First-principles data

r2SCAN predicts that Mo(O) Σ3 (111)/[1-10] symmetric tilt grain boundary, bcc Mo host with O at the boundary (Γ = 1/0.69 atoms/nm²) (remark: only its sign was checked against measurements) has a Rice-Wang change in the work of separation per solute atom (negative if embrittling) (solute at its most stable site on either fracture surface) of -0.85 eV and a change in the work of separation per area (solute at its most stable site on either fracture surface) of -0.20 J/m².
PBEsol gives Si solute at the (10-13)[1-210] symmetrical tilt grain boundary in hcp Ru (Γ = 1/0.67 atoms/nm²) (remark: only its sign in r2SCAN was checked against measurements) a Rice-Wang change in the work of separation per solute atom (negative if embrittling) (solute at its most stable site on either fracture surface) of -0.90 eV.
r2SCAN predicts that Si at the coincidence interface of Mo(110) with Ta-terminated WC-type TaN(0001) (one solute atom per 1.05 nm², matched at 15:14 surface cells, rotated by 0.4°, TaN strained by 1.4% and -0.7%) (remark: this method missed its lab check; an idealized interface, with no sites tried inside the TaN; the host has moments that may be an artifact) has a Rice-Wang change in the work of separation per solute atom (negative if embrittling) (solute on the Mo fracture surface) of -0.79 eV and a change in the work of separation per area (solute on the Mo fracture surface) of -0.12 J/m².
RPBE gives hydrogen interstitial at the coincident-site interface joining B20 CoSi(001) to the Ti-terminated TiN(111) face (one solute per 1.15 nm² of interface, lattice-matched at 6:15 surface cells with a 0° twist, mismatch strain of 1.5% and -2.4% taken up by TiN) (remark: the same calculation in r2SCAN missed its lab check; an idealized interface, with no sites tried inside the TiN; the interface was relaxed in a higher electronic state; the conductor would break within itself first) a Rice-Wang change in the work of separation per solute atom (negative if embrittling) (solute on the TiN fracture surface) of -1.10 eV.
RPBE gives Mn on the W site at the coincidence interface between tetragonal WSi2(110) and Ti-terminated TiN(111) (one solute per 0.71 nm² of interface, lattice-matched at 4:9 surface cells with a 0.2° twist, mismatch strain of 1.2% and 0.4% taken up by TiN) (remark: the same calculation in r2SCAN missed its lab check; an idealized interface, with no sites tried inside the TiN; the conductor would break within itself first) a Rice-Wang change in the work of separation per solute atom (negative if embrittling) (solute on the TiN fracture surface) of 1.77 eV.
PBEsol gives RhAl (CsCl prototype), Σ3 (111)[1-10] symmetric tilt grain boundary, Cu on Al site (Γ = 1/0.61 atoms/nm²) (remark: not checked against measurements; the fracture surfaces are metastable) a Rice-Wang change in the work of separation per solute atom (negative if embrittling) (solute left where the cleavage finds it) of 0.70 eV.
RPBE gives interstitial N at the coincidence interface of C54 TiSi2(001) with bcc Ta(110) (1 solute atom per 1.18 nm², 6:15 surface cell match, 10.7° rotation, Ta strained by 1.6% and 0.2%, a < b < c setting) (remark: the same calculation in r2SCAN missed its lab check; an idealized interface, with no sites tried inside the Ta; the conductor would break within itself first) a Rice-Wang change in the work of separation per solute atom (negative if embrittling) (solute on the TiSi2 fracture surface) of 0.62 eV.
PBEsol gives H at the coincidence interface of Mo(110) with bcc Ta(110) (one solute atom per 0.63 nm², matched at 9:8 surface cells, rotated by 19.5°, Ta strained by 1.1% and 1.1%) (remark: the same calculation in r2SCAN missed its lab check; an idealized interface, with no sites tried inside the Ta; an atom of the conductor has entered the other material) a Rice-Wang change in the work of separation per solute atom (negative if embrittling) (solute on the Mo fracture surface) of -0.67 eV.
PBEsol gives oxygen at the coincidence-lattice interface between the (110) face of Mo and the (0001) face of Ru (1.05 nm² of interface per solute atom, supercell with 15:16 surface cells, rotation angle 24.7°, in-plane strains in Ru of 3% and 0.9%) (remark: the same calculation in r2SCAN missed its lab check; an idealized interface, with no sites tried inside the Ru) a Rice-Wang change in the work of separation per solute atom (negative if embrittling) (solute on the Mo fracture surface) of -3.03 eV.
r2SCAN predicts that H segregant at the coincidence interface between Cu(111) and β-Si3N4(0001) (one solute per 0.50 nm² of interface, lattice-matched at 9:1 surface cells with a 0° twist, mismatch strain of -0.3% and -0.3% taken up by Si3N4) (remark: this method missed its lab check; an idealized interface, with no sites tried inside the Si3N4; the fracture surfaces are metastable; the conductor would break within itself first; includes a transfer of charge that parted faces wouldn't have) has a Rice-Wang change in the work of separation per solute atom (negative if embrittling) (solute on the Si3N4 fracture surface) of -0.95 eV and a change in the work of separation per area (solute on the Si3N4 fracture surface) of -0.31 J/m².
RPBE predicts that Cl on the Ni site at the coincidence interface between NiAl(110) and O-terminated α-quartz SiO2(0001) (one solute per 1.74 nm² of interface, lattice-matched at 15:8 surface cells with a 30° twist, mismatch strain of 2.9% and 0.8% taken up by SiO2) (remark: the same calculation in r2SCAN missed its lab check; an idealized interface, with no sites tried inside the SiO2; the partner has distorted; a lower, rearranged form isn't counted; the conductor would break within itself first; the fracture surfaces are metastable; the bare oxygen-rich face may have a lower form) has a Rice-Wang change in the work of separation per solute atom (negative if embrittling) (solute on the NiAl fracture surface) of -0.53 eV.
PBEsol predicts that Mn at the coincidence interface of Cu(001) with TiN(001) (one solute atom per 0.83 nm², matched at 13:9 surface cells, rotated by 33.7°, TiN strained by 1.5% and 1.5%) (remark: the same calculation in r2SCAN missed its lab check; an idealized interface, with no sites tried inside the TiN) has a Rice-Wang change in the work of separation per solute atom (negative if embrittling) (solute on the TiN fracture surface) of 2.75 eV.